Calculated properties

1. RaPdO3 (P63mc), neutral Pd vacancy, 30-atom cell: PBEsol+SOC (remark: doubtful: the moment doesn't fit the electron count, so bands are partly filled on this k-mesh) total spin moment m$_{s}$ of the cell 3.871 μ_B, largest local spin magnetic moment μ$_{spin}$ 0.430 μ_B, maximum absolute m$_{orb}$ over all atomic sites 0.042 μ_B
2. SrCaNI (P63mc), Te substituting for I, 1 in 8: optB86b-vdW (remark: doubtful: the moment doesn't fit the electron count, so bands are partly filled on this k-mesh) total spin moment m$_{s}$ of the cell 0.555 μ_B, largest local spin magnetic moment μ$_{spin}$ 0.122 μ_B
3. Mg$_{3}$Zn$_{4}$O$_{7}$ (R3, no. 146), neutral point defect Va$_{\mathrm{Mg}}$, cell size N$_{atoms}$ = 28: r2SCAN total spin moment m$_{s}$ of the cell 2 μ_B, largest local spin magnetic moment μ$_{spin}$ 0.304 μ_B
4. Ba2CN2BrI (Cm), S substituting for N (site 1 of 2), 1 in 8: r2SCAN total spin moment m$_{s}$ of the cell 0.999 μ_B, largest local spin magnetic moment μ$_{spin}$ 0.198 μ_B
5. Ba3MgTaNbO9 (P3m1), neutral Nb interstitial, 30-atom cell: PBEsol (remark: doubtful: the moment doesn't fit the electron count, so bands are partly filled on this k-mesh) total spin moment m$_{s}$ of the cell 2.52 μ_B, largest local spin magnetic moment μ$_{spin}$ 0.974 μ_B
6. Cd$_{2}$Hg$_{3}$ZnSe$_{6}$ (P3m1, no. 156), neutral point defect Va$_{\mathrm{Hg}}$ (site 2 of 3), cell size N$_{atoms}$ = 36: PBEsol (remark: doubtful: the moment doesn't fit the electron count, so bands are partly filled on this k-mesh) total spin moment m$_{s}$ of the cell 0.555 μ_B, largest local spin magnetic moment μ$_{spin}$ 0.069 μ_B
7. Cs$_{3}$PoSe (P-6, no. 174), point defect Sb$_{\mathrm{Po}}$ (site 2 of 2), 1 out of 6: optB86b-vdW total spin moment m$_{s}$ of the cell 0.998 μ_B, largest local spin magnetic moment μ$_{spin}$ 0.270 μ_B
8. magnesium orthovanadate (Mg$_{3}$V$_{2}$O$_{8}$) (Cmce, no. 64), point defect As$_{\mathrm{O}}$ (site 1 of 3), 1 out of 16: r2SCAN total spin moment m$_{s}$ of the cell 1 μ_B, largest local spin magnetic moment μ$_{spin}$ 0.371 μ_B
9. tausonite (strontium titanium trioxide), point defect Rh$_{\mathrm{Sr}}$, 1 out of 8: PBEsol (remark: doubtful: the cell's symmetry or starting geometry may have kept it from a lower structure) total spin moment m$_{s}$ of the cell 3 μ_B, largest local spin magnetic moment μ$_{spin}$ 2.294 μ_B
10. HgGeF6 (R-3), S substituting for F, 1 in 24: PBEsol total spin moment m$_{s}$ of the cell 1 μ_B, largest local spin magnetic moment μ$_{spin}$ 0.631 μ_B
11. cubic CaSiO3 perovskite (Pm-3m), Hf substituting for Ca, 1 in 8: r2SCAN+D3(BJ) total spin moment m$_{s}$ of the cell 1.926 μ_B, largest local spin magnetic moment μ$_{spin}$ 1.063 μ_B
12. K3HWOS4 (Pmn21), P substituting for S (site 2 of 3), 1 in 16: r2SCAN total spin moment m$_{s}$ of the cell 1 μ_B
13. wolframite-type ScTaO4 (P2/c), Re substituting for Ta, 1 in 4: PBEsol total spin moment m$_{s}$ of the cell 2 μ_B
14. LaSc$_{3}$O$_{6}$ (R3, no. 146), neutral point defect Cu$_{\mathrm{i}}$, cell size N$_{atoms}$ = 40: r2SCAN+D3(BJ) total spin moment m$_{s}$ of the cell 1 μ_B, largest local spin magnetic moment μ$_{spin}$ 0.244 μ_B
15. InGaAl2N4 (P3m1), C substituting for N (site 7 of 8), 1 in 24: r2SCAN+D3(BJ) (remark: doubtful: the moment doesn't fit the electron count, so bands are partly filled on this k-mesh) total spin moment m$_{s}$ of the cell 0.750 μ_B, largest local spin magnetic moment μ$_{spin}$ 0.290 μ_B
16. BaH2SiP4O14 (P-1), N substituting for O (site 5 of 7), 3.57% N: r2SCAN total spin moment m$_{s}$ of the cell 1 μ_B
17. BaPbF6 (R-3m), neutral F vacancy, 24-atom cell: PBEsol+D3(BJ) total spin moment m$_{s}$ of the cell 1 μ_B, largest local spin magnetic moment μ$_{spin}$ 0.259 μ_B
18. ordered Cd$_{0.375}$Zn$_{0.625}$S$_{0.5}$Te$_{0.5}$ (P3m1, no. 156), point defect Sb$_{\mathrm{Te}}$ (site 4 of 4), 1 out of 12: HSE06 (remark: doubtful) total spin moment m$_{s}$ of the cell 0.001 μ_B, largest local spin magnetic moment μ$_{spin}$ 0.000 μ_B
19. HfV2MoO6 (R3), Ta substituting for V (site 1 of 2), 1 in 8: r2SCAN (remark: doubtful) total spin moment m$_{s}$ of the cell 8 μ_B, largest local spin magnetic moment μ$_{spin}$ 2.356 μ_B
20. uranyl metaborate (UB$_{2}$O$_{6}$), neutral point defect Va$_{\mathrm{O}}$ (next to 1 U) in a sheet, cell size N$_{atoms}$ = 27: r2SCAN (remark: doubtful) total spin moment m$_{s}$ of the cell 2 μ_B
21. La$_{2}$YScO$_{6}$ (R3, no. 146), point defect Ba$_{\mathrm{La}}$ (site 2 of 2), 1 out of 6: optPBE-vdW total spin moment m$_{s}$ of the cell 0.992 μ_B, largest local spin magnetic moment μ$_{spin}$ 0.150 μ_B
22. ordered Cd$_{0.6}$Zn$_{0.4}$S$_{0.4}$Te$_{0.6}$ (Cm, no. 8), neutral point defect H$_{\mathrm{i}}$, cell size N$_{atoms}$ = 30: PBEsol (remark: doubtful: the moment doesn't fit the electron count, so bands are partly filled on this k-mesh) total spin moment m$_{s}$ of the cell 0.556 μ_B, largest local spin magnetic moment μ$_{spin}$ 0.043 μ_B
23. BaH$_{4}$O$_{2}$I$_{2}$ (C2/c, no. 15), point defect Te$_{\mathrm{I}}$, 1 out of 8: r2SCAN+rVV10 total spin moment m$_{s}$ of the cell 1 μ_B, largest local spin magnetic moment μ$_{spin}$ 0.437 μ_B
24. TiMnO4 (P21/c), neutral O vacancy (next to 2 Mn and 1 Ti), 36-atom cell: r2SCAN total spin moment m$_{s}$ of the cell 0.000 μ_B, largest local spin magnetic moment μ$_{spin}$ 3.194 μ_B
25. Nb$_{4}$VC$_{2}$N$_{3}$ (P3m1, no. 156), point defect Co$_{\mathrm{V}}$, 1 out of 4: r2SCAN (remark: doubtful) total spin moment m$_{s}$ of the cell 1.05 μ_B
26. HP2-silicon(IV) sulfide, point defect W$_{\mathrm{Si}}$ (site 1 of 3), 1 out of 12: optB88-vdW total spin moment m$_{s}$ of the cell 2 μ_B, largest local spin magnetic moment μ$_{spin}$ 1.244 μ_B
27. GaAl$_{2}$BP$_{4}$ (P3m1, no. 156), neutral point defect Va$_{\mathrm{B}}$, cell size N$_{atoms}$ = 32: HSE06 total spin moment m$_{s}$ of the cell 1 μ_B, largest local spin magnetic moment μ$_{spin}$ 0.221 μ_B
28. alpha-Al2O3 (R-3c), Cu substituting for Al, 1 in 16: vdW-DF2 total spin moment m$_{s}$ of the cell 2 μ_B, largest local spin magnetic moment μ$_{spin}$ 0.881 μ_B
29. BaCoSe$_{2}$O$_{8}$ (R-3, no. 148), point defect N$_{\mathrm{O}}$ (4-fold site), 1 out of 24: r2SCAN+rVV10 total spin moment m$_{s}$ of the cell 10 μ_B, largest local spin magnetic moment μ$_{spin}$ 2.807 μ_B
30. wolframite indium orthoniobate, point defect Ge$_{\mathrm{Nb}}$, 1 out of 4: r2SCAN total spin moment m$_{s}$ of the cell 1 μ_B, largest local spin magnetic moment μ$_{spin}$ 0.341 μ_B
31. ordered Cd$_{0.25}$Hg$_{0.25}$Zn$_{0.5}$S (I-4, no. 82), neutral point defect Va$_{\mathrm{Hg}}$, cell size N$_{atoms}$ = 32: TPSS (remark: doubtful: the moment doesn't fit the electron count, so bands are partly filled on this k-mesh) total spin moment m$_{s}$ of the cell 1.218 μ_B, largest local spin magnetic moment μ$_{spin}$ 0.182 μ_B
32. Ba$_{4}$N$_{2}$FBr (R-3m, no. 166), point defect C$_{\mathrm{N}}$, 1 out of 8: r2SCAN total spin moment m$_{s}$ of the cell 1 μ_B